Task: estimate the DFT-r2SCAN result for Rh5Sn7 in I4mm, No. 107.
Answer: volume 19.7 Å³ per atom

Task: estimate the DFT-r2SCAN result for NiAlSi2 in P3m1.
Answer: volume 15.4 Å³ per atom

Q: What does r2SCAN+rVV10 give for NaAsTe2 in Ccc2?
A: The volume is 29.6 Å³ per atom.

Task: estimate the DFT-PBEsol result for half-Heusler LiMgSb.
Answer: volume 24.0 Å³ per atom

Task: estimate the DFT-r2SCAN result for PaO(IO4) in P21.
Answer: volume 13.8 Å³ per atom

Q: What does DFT-PBEsol give for SrPdPtH3 in I4mm?
A: The volume is 11.6 Å³ per atom.

Task: estimate the DFT-r2SCAN result for ZnBeSi2O6 in C2.
Answer: volume 12.2 Å³ per atom

Q: What does r2SCAN+rVV10 give for Ag2SiP2 in Ibam, No. 72?
A: The volume is 18.7 Å³ per atom.

Q: What does DFT-r2SCAN give for Gd2Ni3B6 in Cmmm, No. 65?
A: The volume is 10.7 Å³ per atom.

Task: estimate the DFT-r2SCAN result for ZrTi2H4 in Fd-3m, No. 227.
Answer: volume 9.6 Å³ per atom

Q: What does DFT-r2SCAN give for Zr2NS in P6_3/mmc, No. 194?
A: The volume is 15.0 Å³ per atom.

Q: What does DFT-r2SCAN give for LiYbCu2P2 in P-3m1, No. 164?
A: The volume is 14.8 Å³ per atom.

Q: What does DFT-r2SCAN give for Y2AgAu2 in I4/mmm, No. 139?
A: The volume is 22.3 Å³ per atom.

Q: What does DFT-r2SCAN give for Ca3NiC6 in P6_3/m, No. 176?
A: The volume is 16.9 Å³ per atom.

Task: estimate the DFT-PBE result for HfTiRe2 in Fm-3m, No. 225.
Answer: volume 16.4 Å³ per atom

Q: What does DFT-r2SCAN give for TbCo2B2 in I4/mmm?
A: The volume is 11.8 Å³ per atom.